## alpha-aluminum(III) oxide (space group R-3c, #167), La substitutional on Al, charge +2, spin 1, about C1 symmetry, nucleus: Al with 5 O at 1.78 to 2.01 Å, 2.25 Å from the atom with the most spin, mean of 2 alike
r2SCAN on HSE06 geometries results
remark: the isotropic part lacks core polarization
²⁷Al isotropic hyperfine coupling constant: -7.46 MHz
²⁷Al anisotropic hyperfine constant b (A∥ = a + 2b): -0.22 MHz

## aluminium nitride, Cl substitutional on N, charge +1, spin 1/2, about Cs symmetry, nucleus: Al with 3 N at 1.85 to 1.87 Å, 1 Cl at 2.46 Å and 2 Al at 2.59 to 2.60 Å, with the most spin
HSE06 results
remark: the isotropic part lacks core polarization
²⁷Al isotropic hyperfine coupling constant: 282 MHz
²⁷Al anisotropic hyperfine constant b (A∥ = a + 2b): 35.0 MHz